r2SCAN meta-GGA predicts that tetragonal La₂Pd₄ZnGe₃ (space group P-4m2, no. 115) has a Drude plasma frequency of 3.88 eV, an RMS Fermi velocity of 4.74 ×10⁵ m/s, a bulk resistivity × electron mean free path of 16.7 ×10⁻¹⁶ Ω m², a minimum plasma energy ħω_p of 3.07 eV, a Drude plasma energy (maximum over directions) of 4.22 eV and a product of bulk resistivity and mean free path (ρ_0λ) along the optimal axis of 14.0 ×10⁻¹⁶ Ω m².

r2SCAN meta-GGA gives B2 RuGa (space group Pm-3m, no. 221) a bulk modulus of 227 GPa.

r2SCAN meta-GGA predicts that triclinic Pd₄Pt₃P₂ (space group P-1, no. 2) has a width of the hyperbolic region of 0.00 eV and an average interband ε₂ between 800 and 2500 nm of 44.

r2SCAN meta-GGA gives Sc2MgAg (space group Fm-3m) a nearest-neighbour Sc–Ag distance of 3.02 Å and a nearest-neighbour Sc–Mg distance of 3.02 Å.

r²SCAN+U predicts that monoclinic Rb₂TlNpCl₆ (space group P2₁/c, no. 14) has a nearest-neighbour Np–Cl distance of 2.75 Å, a nearest-neighbour Tl–Cl distance of 3.15 Å and a nearest-neighbour Rb–Cl distance of 3.28 Å.

r2SCAN meta-GGA gives hexagonal Sc₃Rh₂Ga₃Ge (space group P-62m, no. 189) an average interband ε₂ between 800 and 2500 nm of 32.

HSE06 hybrid DFT predicts that AuCrTe2 (space group R-3m) has a calculated energy gap of 0.41 eV.

r2SCAN meta-GGA gives Cu2InGaS4 (space group I-42m) an energy separation between the two highest valence bands of 0.00 eV.

HSE06 hybrid DFT predicts that orthorhombic BaCaSn₂O₆ (space group Pmc2₁, no. 26) has a calculated minimum direct energy gap of 3.37 eV, a calculated E_g (with SOC) of 3.34 eV and a calculated smallest direct gap including spin–orbit coupling (SOC) of 3.37 eV.

r²SCAN+U+rVV10 gives rhombohedral Cs₂Ag₂MnBr₆ (space group R-3m, no. 166) a m* of holes parallel to the (001) plane of 1.0 m_0 and a hole effective mass along the c axis of 3.5 m_0.

r2SCAN meta-GGA gives orthorhombic V₄AuGa (space group Cmmm, no. 65) a mean Bader basin volume V_Bader of V of 12.2 Å³, a mean Bader basin volume V_Bader of Au of 21.9 Å³ and a mean Bader basin volume V_Bader of Ga of 16.7 Å³.

r²SCAN+rVV10 gives orthorhombic BaLaMnSe₃ (space group Cmcm, no. 63) an unsigned quadrupole coupling constant (QCC) of La of 19.8 MHz, a highest nuclear quadrupole resonance frequency of lanthanum of 4.21 MHz, an electric field gradient V_zz at Mn of -3.86 ×10²¹ V/m², an asymmetry parameter η of the Mn EFG tensor of 0.31, an unsigned quadrupole coupling constant (QCC) of Mn of 30.8 MHz and a highest nuclear quadrupole resonance frequency of manganese of 9.07 MHz.

r²SCAN+SOC gives monoclinic BaAuH₂ (space group P2₁/c, no. 14) a VB spin splitting of 0.00 meV, a valence-band linear Rashba/Dresselhaus spin-splitting coefficient of 0.00 eV Å, a spin-splitting energy ΔE (CB) of 0.00 meV and a spin-splitting parameter α of the conduction band of 0.00 eV Å.

r²SCAN+rVV10 gives orthorhombic Cs₂SrBrCl₃ (space group Immm, no. 71) an electric field gradient V_zz at Cs of -4.52 ×10²¹ V/m², an asymmetry parameter η of the Cs EFG tensor of 0.15, an unsigned quadrupole coupling constant (QCC) of Cs of 0.375 MHz, a highest nuclear quadrupole resonance frequency of cesium of 0.080 MHz, an electric field gradient V_zz at Sr of 2.33 ×10²¹ V/m² and an asymmetry parameter η of the Sr EFG tensor of 0.60.

r2SCAN meta-GGA predicts that monoclinic Li₂USe₃ (space group C2/m, no. 12) has a mean Bader effective charge Q_B of Li of 0.91 e, a mean Bader effective charge Q_B of U of 1.96 e and a mean Bader effective charge Q_B of Se of -1.26 e.

r2SCAN meta-GGA predicts that Cu6TeSe2 (space group C2/c) has an electron effective mass at 12° from the c axis of 0.21 m_0, a CB effective mass m_e* at 12° from the a* direction of 0.31 m_0 and an electron effective mass along [010] of 0.35 m_0.